{"formula": "F on O's site in amorphous InGaZnO4 (cooled at 3 K/ps)", "case": "at an O site originally bonded to Ga at 1.82 Å, Zn at 1.91 Å, In at 2.07 Å", "xc": "r2SCAN meta-GGA", "remark": "a learned potential made the glass; not checked against measurements; one site in one model", "energy of reaction of ½F₂ with the oxygen vacancy of charge 0 to give a filled site of charge +1 (Fermi level at the bottom of the conduction band, negative if energetically favourable) [eV]": -4.28, "energy of reaction of ½F₂ with the oxygen vacancy of charge +2 to give a filled site of charge +1 (Fermi level at the bottom of the conduction band, negative if energetically favourable) [eV]": -5.42}